At the PBE0-D3(BJ) level, gaseous Si(OMe)3(OPh) shows a shortest Si–O bond distance between the central atom and a ligand of 1.621 angstrom, a longest center-to-ligand Si-O distance of 1.636 angstrom, an IAO atomic charge at the Si center of 1.83 e and a net atomic charge of the central silicon atom by Bader partitioning of 3.28 e. According to r²SCAN, SiO2 in P3121 (α-quartz structure, in hydrostatic tension) (remark: the structure may change to another form before the highest stress) has a shortest Si–O bond length at peak stress among bonds present in the unstrained crystal of 1.8 angstrom and a longest Si-O distance at maximum stress among pairs that are neighbours in the undeformed lattice of 1.83 angstrom.